We ran B2GP-PLYP-D3(BJ)//ωB97X-D3(BJ) on the gas-phase dissociative ionization e⁻ + W(CO)4(PMe3) → W(CO)4 + PMe3⁺ + 2 e⁻ (remark: not checked against measurements) and found that its Eth (thermochemical, 0 K) is 10.13 eV.

When the gas-phase dissociative ionization e⁻ + NbF5(NCMe) → NbF5⁺ + MeCN + 2 e⁻ (NCMe: acetonitrile) is calculated with PBE0-D3(BJ)//ωB97X-D3(BJ) (remark: not checked against measurements), the Eth (thermochemical, 0 K) is 13.96 eV.

When the electron-impact fragmentation of Mn(SiH3)(CO)4 gas into the anion Mn(SiH3)(CO)3⁻ and the cation CO⁺ is calculated with B2GP-PLYP-D3(BJ)//ωB97X-D3(BJ) (remark: not checked against measurements; the double hybrid and the other functionals disagree; a ground state's spin is unsure), the Eth (thermochemical, 0 K) is 15.01 eV.

When the gas-phase dissociative electron attachment e⁻ + PdMe2(PMe3) → PdMe(PMe3) + CH3⁻ is calculated with ωB97M-V//ωB97X-D3(BJ) (remark: not checked against measurements), the Eth (thermochemical, 0 K) is 1.84 eV.

We ran B2GP-PLYP-D3(BJ)//ωB97X-D3(BJ) on the gas-phase dissociative electron attachment e⁻ + SbCl3(OMe2) → SbCl2(OMe2) + Cl⁻ (remark: not checked against measurements) and found that its Eth (thermochemical, 0 K) is -0.13 eV.

We ran ωB97M-V//ωB97X-D3(BJ) on the gas-phase dissociative ionization e⁻ + MnCp(CO)(CNMe) → MnCp(CO) + CNMe⁺ + 2 e⁻ (CNMe: methyl isocyanide) (remark: not checked against measurements; a ground state's spin is unsure) and found that its Eth (thermochemical, 0 K) is 12.47 eV.

We ran ωB97M-V//ωB97X-D3(BJ) on the gas-phase dissociative ionization e⁻ + Mo(vtms)(CO)5 → Mo(vtms)(CO)4 + CO⁺ + 2 e⁻ (vtms: vinyltrimethylsilane) (remark: not checked against measurements; a structure keeps a stray imaginary mode) and found that its Eth (thermochemical, 0 K) is 15.42 eV.

When the gas-phase dissociative ionization e⁻ + CoCp(C4H6) → CoCp + 1,3-C4H6⁺ + 2 e⁻ (ligand: butadiene) is calculated with r²SCAN-D4//ωB97X-D3(BJ) (remark: not checked against measurements), the Eth (thermochemical, 0 K) is 11.76 eV.

When the gas-phase dissociative electron attachment e⁻ + TaF5(NCMe) → TaF4(NCMe)⁻ (rearranged) + F (NCMe: acetonitrile) is calculated with B2GP-PLYP-D3(BJ)//ωB97X-D3(BJ) (remark: not checked against measurements), the Eth (thermochemical, 0 K) is 3.36 eV.

We ran r²SCAN-D4//ωB97X-D3(BJ) on loss of a neutral Cr atom on electron ionization of gaseous Cr(C6H6) to leave C6H6⁺ and 2 free electrons (remark: not checked against measurements) and found that its Eth (thermochemical, 0 K) is 9.28 eV.

We ran PBE0-D3(BJ)//ωB97X-D3(BJ) on the gas-phase dissociative ionization e⁻ + AsMe2(OtBu) → AsMe2⁺ + OtBu + 2 e⁻ (remark: not checked against measurements) and found that its Eth (thermochemical, 0 K) is 10.83 eV.

When gas-phase electron-impact loss of the hmds ligand as a rearranged cation from GaH2(hmds), leaving neutral GaH2 with 2 e⁻ in the final state (hmds: bis(trimethylsilyl)amido) is calculated with r²SCAN-D4//ωB97X-D3(BJ) (remark: not checked against measurements), the Eth (thermochemical, 0 K) is 9.64 eV.

We ran r²SCAN-D4//ωB97X-D3(BJ) on the gas-phase ion-pair formation e⁻ + Co(MeCp)(C4H6) → Co(C4H6)⁺ + MeCp⁻ + e⁻ (ligand: butadiene) (remark: not checked against measurements) and found that its Eth (thermochemical, 0 K) is 9.26 eV.

When the gas-phase dissociative ionization e⁻ + NbPhF4 → NbPhF3 + F⁺ + 2 e⁻ is calculated with B2GP-PLYP-D3(BJ)//ωB97X-D3(BJ) (remark: not checked against measurements), the Eth (thermochemical, 0 K) is 22.79 eV.

We ran CCSD(T)//ωB97X-D3(BJ) on the gas-phase ion-pair formation e⁻ + Si(CH2tBu)Cl3 → Si(CH2tBu)Cl2⁺ + Cl⁻ + e⁻ (remark: not checked against measurements) and found that its Eth (thermochemical, 0 K) is 8.11 eV.

When the gas-phase dissociative ionization e⁻ + MgCp(OtBu) → Mg(OtBu)⁺ (rearranged) + Cp + 2 e⁻ is calculated with B2GP-PLYP-D3(BJ)//ωB97X-D3(BJ) (remark: not checked against measurements), the Eth (thermochemical, 0 K) is 10.66 eV.